First-principles data

formula; space group; functional; result
AuSr₂N; R-3m; r²SCAN; calculated bandgap 0.77 eV
Tc₂Br₈F; P-1; r2SCAN+rVV10; "plasma energy 0.82 eV; square root of the mean-square Fermi velocity 1.32 ×10⁵ m/s; λ × ρ_0 102 ×10⁻¹⁶ Ω m²; smallest principal plasma frequency 0.47 eV; maximum plasma frequency 1.16 eV; resistivity scaling figure of merit ρλ for the best axis 54.8 ×10⁻¹⁶ Ω m²"